First-principles data

Formula & Symmetry & Functional & Result & measured \\
\hline
Ti2O3 (dititanium trioxide) & Fddd & r2SCAN+U & ρ_calc 4.32 g cm⁻³; formation energy with respect to competing phases 82 meV atom⁻¹ & Ti2O3 (corundum type, R-3c): density 4486 kg/m³ \\
Ge2TaSe4 & P63/mmc & r2SCAN+rVV10 & largest atom-resolved magnetic moment 0.30 Bohr magnetons; magnetization 0.00 T; spin polarization ratio at the Fermi energy (absolute value) 0.00 %; FM stabilisation energy against the most favourable competing order -16 meV per magnetic atom & - \\
AlMo2(BO3)3 & P-3c1 & r2SCAN+U & ρ_calc 4.67 g cm⁻³; formation energy with respect to competing phases 1 meV atom⁻¹ & - \\
cubic perovskite strontium ferrate(IV) & Pm-3m & r2SCAN meta-GGA & ρ_calc 5.66 g cm⁻³; formation energy with respect to competing phases -16 meV atom⁻¹; atomisation energy per atom 5.28 eV/atom; density of states at the Fermi level 0.17 per eV per atom & density 5.488 g/cm³ (perovskite, from unit-cell volume) \\